Compound & Symmetry & Theory & Remark & Formation energy from the elements [eV per atom] & experimental value \\
\hline
Cs2KMoBrCl5 & I4mm & LDA & doubtful: it includes the strain energy of another functional's geometry & -1.67 & - \\
TaNb$_3$Mo & #2 & optPBE-vdW & doubtful: it includes the strain energy of another functional's geometry & -0.06 & - \\
YZr$_2$N$_3$ & #164 & r²SCAN & - & -1.97 & - \\
aluminum sulfide & #36 & PET-OMat-S+D3(BJ) (machine-learned potential) & - & -1.17 & Al2S3 (P61): formation enthalpy = -172.9 kcal/mol (298 K, combustion microbomb calorimetry) \\
ZnCd$_3$Se$_4$ & #38 & vdW-DF-cx & - & -0.50 & - \\
YPt$_3$P & #107 & MS1 & doubtful: it includes the strain energy of another functional's geometry & -1.04 & - \\
La$_2$YSn & #123 & HSE06 & - & -0.50 & - \\
ScCo$_2$Zn & #63 & MACE-MPA-0 (machine-learned potential) & - & -0.19 & - \\
MgZn$_3$O$_4$ & #11 & HSE06 & doubtful: it includes the strain energy of another functional's geometry & -1.78 & - \\
Co$_3$Pt$_2$NiSi$_3$ & #156 & HSE06 & doubtful: it includes the strain energy of another functional's geometry & -0.33 & - \\
Fe3PtNi2 & P4/mmm & HSE06 & doubtful: it includes the strain energy of another functional's geometry & -0.28 & - \\
Sr$_2$AgSbO$_6$ & #87 & MACE-MPA-0 (machine-learned potential) & - & -1.85 & - \\
Sc3InN4 & C2/c & r²SCAN & - & -1.62 & - \\
V$_{12}$AsP$_3$ & #202 & PBEsol & - & -0.68 & - \\
MgCd3SSe3 & Pm & r²SCAN & - & -0.95 & - \\
Ca$_4$SnP & #123 & r²SCAN & - & -0.88 & - \\
Ta$_5$Nb$_5$C$_2$N$_3$ & #156 & SevenNet-l3i5 (machine-learned potential) & - & -0.70 & - \\
RhAsS & #29 & LDA & doubtful: it includes the strain energy of another functional's geometry & -0.78 & - \\
MgHg$_3$Te$_4$ & #160 & PET-OMAD-S (machine-learned potential) & - & -0.30 & - \\
Zr$_2$Hf$_4$SeS & #38 & r²SCAN & - & -0.77 & - \\
BaSr$_4$Ca & #38 & r²SCAN & - & 0.02 & - \\
Sr$_2$Au$_2$PAs & #187 & HSE06 & doubtful: it includes the strain energy of another functional's geometry & -0.98 & - \\
Cu2SiSeTe2 & Cmc21 & PBEsol & - & -0.10 & - \\
SnGe$_4$Si & #8 & SevenNet-l3i5 (machine-learned potential) & - & 0.03 & - \\